| Crystal | Symmetry | Case | Functional | Remark | Result |
|---|---|---|---|---|---|
| ZrWO₄ | Cmmm | - | PBEsol | - | volume 12 Å³/atom |
| silver plumbite | C2/c | biaxial ε∥ = +1.2%, (010) plane | PBEsol | - | lowest optical phonon at the zone centre (negative if imaginary) 39.96 cm⁻¹; mean electronic relative permittivity 8.303; long-wavelength refractive index (mean over directions) 2.881 |
| CdI2Cl | C2 | - | HSE06 | - | bulk modulus 3 GPa |
| Ga₃AlP₂Sb₂ | Cmm2 | +4.5% uniaxial deformation along [001] | SevenNet-0 (machine-learned potential) | without LO-TO splitting | highest zone-center phonon frequency 364 cm-1 |
| CsYCdI₆ | P312 | - | vdW-DF3-opt2 | doubtful: it relaxed to a cell whose proportions differ from the given one's by over 8%; without LO-TO splitting | highest zone-center phonon frequency 169 cm-1 |
| Ir₂RhAl₃ | Cmmm | biaxial ε∥ = -2%, (001) plane | PBEsol | doubtful: the average over energy may be far from the value at the Fermi level itself, and can even change the other way | density of states within about 0.2 eV of the Fermi level 0.289 states/eV per atom |
| Na₂Ca₂SbBi | P4mm | - | r2SCAN | without LO-TO splitting | highest zone-center phonon frequency 209 cm-1 |
| barium orthogermanate | I4/mmm | -1% uniaxial deformation along [001] | r2SCAN | - | energy relative to the unstrained cell 0.664 meV/atom; uniaxial stress, positive in tension -1.457 GPa |